DFT results

At the r2SCAN+SOC level, V_C⁰ in rhombohedral HfZrCO [R3m] (28-atom cell, from the pure elements) (remark: doubtful: it includes the strain energy of another functional's geometry) shows a defect formation energy of 3.27 eV.
According to PBEsol, rhombohedral magnesium cadmium gallium oxide (MgCdGa₄O₈) [R3m] has a formation energy of -1.95 eV/atom.